Compound & System & Functional & Result \\
\hline
AlH2(N(CH3)3) on the Al/Sc termination of Al3Sc(111) & - & rev-vdW-DF2 & shortest bond from adsorbate Al to surface Al 2.70 Å; shortest bond from adsorbate Al to surface Sc 2.82 Å; shortest bond from adsorbate H to surface Sc 2.07 Å; Al-N bond length within the adsorbate 2.10 Å; C-N bond length within the adsorbate 1.48 Å; longest Al-H bond length within the adsorbate 1.68 Å \\
Al(Me-amd) adsorbed on Al-terminated θ-CuAl2(001) & Me-amd: N,N'-dimethylacetamidinate & rev-vdW-DF2 & shortest bond from adsorbate Al to surface Al 2.56 Å; shortest bond from adsorbate Al to surface Cu 2.67 Å; shortest bond from adsorbate N to surface Al 1.95 Å; shortest bond from adsorbate C to surface Al 2.05 Å; Al-N bond length within the adsorbate 2.04 Å; longest C-N bond length within the adsorbate 1.52 Å \\